Crystal	Symmetry	Functional	Remark	Average Fermi velocity [10⁵ m/s]
TiVMoCo	F-43m	DFT-r2SCAN	doubtful	2.371